1. (001)-oriented polar orthorhombic Hf$_{0.5}$Zr$_{0.5}$O$_{2}$ (space group Pca2_1) between short-circuited titanium-terminated TiN(111) electrodes, ordered-alloy film of 8 cation layers, rocksalt TiN strained to the film lattice, monodomain with sharp interfaces, P relative to cubic fluorite, 1/2 F added per outermost cation at the top interface, P directed away from the top electrode: PBEsol with a finer k-mesh on r2SCAN+rVV10 geometries (remark: not checked against measurements; the reference film became distorted at an interface; includes any change in the interface's reconstruction) energy change from the stoichiometric interface (relative to F2 at 0 K, uncorrected) -4.38 eV per F added
2. hydroxylated α-cristobalite SiO$_{2}$(101) (single silanols, 4.9 OH/nm²), C atom (in C12H34HfN4; bonded to 3 H and N; C-N 1.48 Å; one of 3 alike) of reacted Hf(NEtMe)4 (turned into C12H34HfN4 (with H2 from the slab, on O)), coverage 0.61 × 10¹⁴ cm⁻²: r2SCAN on r2SCAN+rVV10 geometries (remark: other products may be lower) net Bader charge of the carbon atom in the ground state 0.40 e, q$_{Bader}$(C) with the core hole (hole charge included) -0.79 e, number of electrons gained by the adsorbate on core-hole formation from Bader analysis, which overestimates the charge transfer 0.07, full span of initial-state C 1s XPS shifts within the set of like atoms (highest − lowest) 0.30 eV